LDA gives tetragonal Fe<sub>4</sub>CoPd<sub>2</sub>Ni [I4/mmm, no. 139] ((001) in-plane biaxial strain of -1.2%) an energy relative to the unstrained cell of 2.752 meV/atom and a mean in-plane stress, positive in tension of -3.110 GPa.
rev-vdW-DF2 gives HfTiBr6 [P-31m] (+3% biaxial strain in the (11-20) plane) (remark: doubtful) an energy relative to the unstrained cell of 7.343 meV/atom.
r2SCAN+D3(BJ) predicts that triclinic C<sub>2</sub>H<sub>6</sub>N<sub>10</sub>O<sub>2</sub> [P-1, no. 2] ((001) in-plane biaxial strain of +1%) has an energy relative to the unstrained cell of 0.323 meV/atom and a mean in-plane stress, positive in tension of 0.577 GPa.
MACE-MPA-0+D3(BJ) (machine-learned potential) gives tetragonal Mg<sub>7</sub>MnO<sub>8</sub> [P4/mmm, no. 123] (under uniaxial strain of +1% in the [110] direction) an energy relative to the unstrained cell of 0.781 meV/atom and a uniaxial stress, positive in tension of 2.566 GPa.
PET-OMat-S (machine-learned potential) predicts that LiLa2O3H [Immm] (+4.5% shear strain between [100] and [010]) has an energy relative to the unstrained cell of 4.061 meV/atom and a shear stress of 2.353 GPa.
PBEsol gives monoclinic ordered Mg<sub>0.5</sub>Cd<sub>0.25</sub>Zn<sub>0.25</sub>O [Pm, no. 6] (uniaxial strain ∥ [100]: +1.6%, transverse dimensions constant) an energy relative to the unstrained cell of 1.501 meV/atom and a uniaxial stress, positive in tension of 2.624 GPa.
PET-OMat-S (machine-learned potential) predicts that MnFePd2Ni4 [P4/mmm] (-0.5% biaxial strain in the (001) plane) has an energy relative to the unstrained cell of 0.420 meV/atom and a mean in-plane stress, positive in tension of -1.093 GPa.
r2SCAN gives monoclinic Ga<sub>2</sub>Al<sub>6</sub>N<sub>6</sub>AsP [Cm, no. 8] (under uniaxial strain of +1% in the [100] direction) an energy relative to the unstrained cell of 1.050 meV/atom and a uniaxial stress, positive in tension of 2.719 GPa.
r2SCAN predicts that tetragonal In<sub>2</sub>SnS [I-42d, no. 122] ((001) in-plane biaxial strain of +4.5%) has an energy relative to the unstrained cell of 18.48 meV/atom and a mean in-plane stress, positive in tension of 2.045 GPa.
PET-OMAD-S (machine-learned potential) predicts that Ba2SrWO6 [C2/m] (+1.5% biaxial strain in the (010) plane) has an energy relative to the unstrained cell of 3.994 meV/atom and a mean in-plane stress, positive in tension of 2.632 GPa.
PET-OMat-S (machine-learned potential) predicts that PtCo3Ni [R3m] (+1.5% uniaxial strain along [010], other dimensions held) has an energy relative to the unstrained cell of 3.119 meV/atom and a uniaxial stress, positive in tension of 5.329 GPa.
MACE-MPA-0 (machine-learned potential) gives tetragonal YRu<sub>4</sub>Si<sub>6</sub> [I-42m, no. 121] (under uniaxial strain of -3% in the [110] direction) an energy relative to the unstrained cell of 3.978 meV/atom and a uniaxial stress, positive in tension of -2.439 GPa.
SevenNet-l3i5 (machine-learned potential) predicts that tetragonal Ba<sub>2</sub>AgLiTe<sub>2</sub>F<sub>2</sub> [P-4m2, no. 115] ([001], [100] shear strain component = +6.75%) has an energy relative to the unstrained cell of 6.797 meV/atom and a shear stress of 1.265 GPa.
MACE-MPA-0 (machine-learned potential) gives monoclinic ordered Nb<sub>0.5</sub>Ta<sub>1.5</sub>C [C2/m, no. 12] ((001) in-plane biaxial strain of +1.5%) an energy relative to the unstrained cell of 9.492 meV/atom and a mean in-plane stress, positive in tension of 7.052 GPa.
PET-OMAD-S (machine-learned potential) predicts that A15 V<sub>3</sub>Co (under uniaxial strain of -2% in the [001] direction) has an energy relative to the unstrained cell of 4.640 meV/atom and a uniaxial stress, positive in tension of -6.305 GPa.
PET-OMat-S (machine-learned potential) predicts that tetragonal HfMn<sub>2</sub>Ni<sub>9</sub> [P4/mmm, no. 123] (uniaxial strain ∥ [100]: +1.5%, transverse dimensions constant) has an energy relative to the unstrained cell of 1.934 meV/atom and a uniaxial stress, positive in tension of 3.485 GPa.
MACE-MPA-0 (machine-learned potential) predicts that orthorhombic IrGa<sub>2</sub>O<sub>6</sub> [Pnnm, no. 58] (uniaxial strain ∥ [100]: +2%, transverse dimensions constant) has an energy relative to the unstrained cell of 1.017 meV/atom and a uniaxial stress, positive in tension of 1.455 GPa.
EAM (force field) gives tetrataenite (FeNi) (uniaxial strain ∥ [001]: +2.4%, transverse dimensions constant) an energy relative to the unstrained cell of 7.166 meV/atom and a uniaxial stress, positive in tension of 8.738 GPa.
PBEsol gives Si2CO6 [C2] (+1.5% biaxial strain in the (001) plane, other dimensions held) an energy relative to the unstrained cell of 2.065 meV/atom and a mean in-plane stress, positive in tension of 2.655 GPa.
PET-OMat-S (machine-learned potential) predicts that tetragonal SrLaCu<sub>2</sub>Ge<sub>12</sub> [I4/mmm, no. 139] ((100) in-plane biaxial strain of -1%) has an energy relative to the unstrained cell of 0.471 meV/atom and a mean in-plane stress, positive in tension of -0.337 GPa.
PBEsol gives Au5Sn [R32] (-4.5% biaxial strain in the (11-20) plane) (remark: doubtful) an energy relative to the unstrained cell of 26.31 meV/atom.
r2SCAN+D3(BJ)-ATM predicts that α-Na<sub>2</sub>UO<sub>4</sub> ([100], [010] shear strain component = +4.5%) has an energy relative to the unstrained cell of 2.686 meV/atom and a shear stress of 1.401 GPa.
PBEsol gives orthorhombic ordered Hg<sub>0.8</sub>Zn<sub>0.2</sub>Se<sub>0.8</sub>Te<sub>0.2</sub> [Imm2, no. 44] (+2% biaxial (001) strain at constant perpendicular cell length) an energy relative to the unstrained cell of 7.180 meV/atom and a mean in-plane stress, positive in tension of 1.970 GPa.
PBEsol predicts that tetragonal NaAu<sub>3</sub>ZrTe<sub>4</sub> [P-42m, no. 111] ((100) in-plane biaxial strain of -1.2%) has an energy relative to the unstrained cell of 1.796 meV/atom and a mean in-plane stress, positive in tension of -0.807 GPa.